{"formula": "bare amorphous Al₂O₃ substrate", "case": "tricarbonyl(trimethylenemethane)ruthenium adsorbed on a full inhibitor layer of aniline (bound by aniline → C6H6N* + H*; 2.7 per nm²), less one molecule per cell,, 1.11 nm² of surface per supercell", "xc": "r2SCAN+rVV10", "remark": "not checked against measurements; one patch of a glass that a learned potential made", "molecular adsorption energy (negative if bound) [eV]": -0.98}
{"formula": "bare copper(111)", "case": "HfCl4 adsorbed on a full inhibitor layer of 1,3-diisopropylimidazol-2-ylidene (bound by IiPr → IiPr*; 1.3 per nm²), less one molecule per cell,, 1.48 nm² of surface per supercell", "xc": "r2SCAN+rVV10", "remark": "not checked against measurements", "molecular adsorption energy (negative if bound) [eV]": -1.58}
{"formula": "methylated amorphous SiO₂ with 2.8 × 10¹⁴ Si-CH₃/cm² and 1.4 × 10¹⁴ OH/cm² (SiOCH model)", "case": "bis(cyclopentadienyl)nickel adsorbed, 1.45 nm² of surface per supercell", "xc": "optB88-vdW//r2SCAN+rVV10", "remark": "not checked against measurements; one patch of a glass that a learned potential made; the slab may have a lower form", "molecular adsorption energy (negative if bound) [eV]": -0.79}
{"formula": "(111)-oriented TiN terminated by a full monolayer of NH instead of the next plane of nitrogen", "case": "MoOCl4 adsorbed, 0.93 nm² of surface per supercell", "xc": "optB88-vdW//r2SCAN+rVV10", "remark": "not checked against measurements; crowded by its periodic images; the adsorbed molecule is an ion", "molecular adsorption energy (negative if bound) [eV]": -2.58}
{"formula": "Si(100)-(2×1), with one H on each dimer atom, carrying the product of Si-H* + MoCp2H2 → Si-MoH2(C5H5)* + CpH", "case": "H2 adsorbed, 1.18 nm² of surface per supercell", "xc": "rev-vdW-DF2//r2SCAN+rVV10", "remark": "not checked against measurements; the precursor's own reaction is doubtful", "molecular adsorption energy (negative if bound) [eV]": -0.05}
{"formula": "bare tungsten(110)", "case": "(tert-butylimido)tris(dimethylamido)tantalum adsorbed on a full inhibitor layer of butanethiol (bound by BuSH → C4H9S* + ½ H2; 6.1 per nm²), less one molecule per cell,, 1.48 nm² of surface per supercell", "xc": "r2SCAN+rVV10", "remark": "not checked against measurements; the reference layer relaxed to a lower form", "molecular adsorption energy (negative if bound) [eV]": -0.74}
{"formula": "bare ruthenium(0001)", "case": "bis(cyclopentadienyl)dimethylhafnium adsorbed on a full inhibitor layer of butanethiol (bound by BuSH → C4H9S* + ½ H2; 5.7 per nm²), 1.57 nm² of surface per supercell", "xc": "optB88-vdW//r2SCAN+rVV10", "remark": "not checked against measurements", "molecular adsorption energy (negative if bound) [eV]": -0.73}
{"formula": "OH-terminated amorphous HfO₂ (6.7 OH nm⁻²)", "case": "tris(methylcyclopentadienyl)yttrium adsorbed on a full inhibitor layer of aniline (bound by aniline + OH* → C6H6N* + H2O; 4.2 per nm²), 1.19 nm² of surface per supercell", "xc": "ωB97M-V//r2SCAN+rVV10", "remark": "not checked against measurements; one patch of a glass that a learned potential made", "molecular adsorption energy (negative if bound) [eV]": -1.02}
{"formula": "wurtzite-type CoO(0001) surface with a bridging OH coverage of 5.7 nm⁻² (model of the native oxide of Co)", "case": "HfCl4 adsorbed on a full inhibitor layer of acetylacetone (enol) (bound by Hacac + OH* → C5H7O2* + H2O; 2.8 per nm²), less one molecule per cell,, 1.40 nm² of surface per supercell", "xc": "rev-vdW-DF2//r2SCAN+rVV10", "remark": "not checked against measurements; includes a rearrangement of the surface; this method nearly closes the oxide's gap", "molecular adsorption energy (negative if bound) [eV]": -2.96}
{"formula": "bare Pt(111)", "case": "MoO2Cl2 adsorbed on a full inhibitor layer of pyridine (bound by pyridine → C5H4N* + ½ H2; 4.2 per nm²), less one molecule per cell,, 1.67 nm² cell", "xc": "r2SCAN+rVV10", "remark": "not checked against measurements", "molecular adsorption energy (negative if bound) [eV]": -1.69}
{"formula": "bare molybdenum(110)", "case": "triisobutylaluminium adsorbed on a full inhibitor layer of (dimethylamino)trimethylsilane (bound by SiMe3(NMe2) → SiC5H14N* + ½ H2; 2.0 per nm²), 1.54 nm² of surface per supercell", "xc": "rev-vdW-DF2//r2SCAN+rVV10", "remark": "not checked against measurements", "molecular adsorption energy (negative if bound) [eV]": -0.82}
{"formula": "Si-OH/Ge-H-terminated Si₀.₅Ge₀.₅(100), every dimer having OH on its Si and H on its Ge, on alternate sides of the row", "case": "tetrakis(dimethylamido)hafnium adsorbed on a full inhibitor layer of (dimethylamino)trimethylsilane (bound by SiMe3(NMe2) + H* → SiC3H9* + C2H7N; 3.3 per nm²), less one molecule per cell,, 1.22 nm² of surface per supercell", "xc": "HSE06-D3(BJ)//r2SCAN+rVV10", "remark": "not checked against measurements; one random arrangement of the alloy", "molecular adsorption energy (negative if bound) [eV]": -0.85}
{"formula": "native oxide of molybdenum, modeled as amorphous MoO₃ with 4.1 OH per nm²", "case": "MoO2Cl2 adsorbed on a full inhibitor layer of ethanol (bound by EtOH + OH* → C2H5O* + H2O; 3.4 per nm²), less one molecule per cell,, 1.46 nm² of surface per supercell", "xc": "HSE06-D3(BJ)//r2SCAN+rVV10", "remark": "not checked against measurements; one patch of a glass that a learned potential made", "molecular adsorption energy (negative if bound) [eV]": -0.72}
{"formula": "bare c-TaN(100) (distorted)", "case": "bis(ethylcyclopentadienyl)ruthenium adsorbed, 1.54 nm² of surface per supercell", "xc": "optB88-vdW//r2SCAN+rVV10", "remark": "not checked against measurements; a structure isn't fully relaxed; its electronic state is in doubt; the ideal slab's distortion is peculiar to this cell", "molecular adsorption energy (negative if bound) [eV]": -1.09}
{"formula": "Cu2O(100) with 5.6 bridging OH per nm² (a model of copper's native oxide), carrying the product of O-H* + Mo(NMe2)4 → O-Mo(NMe2)3* + HNMe2", "case": "H2 adsorbed, 1.43 nm² of surface per supercell", "xc": "rev-vdW-DF2//r2SCAN+rVV10", "remark": "not checked against measurements", "molecular adsorption energy (negative if bound) [eV]": -0.02}
{"formula": "bare iridium(111)", "case": "bis(ethylcyclopentadienyl)ruthenium adsorbed on a full inhibitor layer of aniline (bound by aniline → aniline*; 1.3 per nm²), less one molecule per cell,, 1.59 nm² of surface per supercell", "xc": "optB88-vdW//r2SCAN+rVV10", "remark": "not checked against measurements", "molecular adsorption energy (negative if bound) [eV]": -1.31}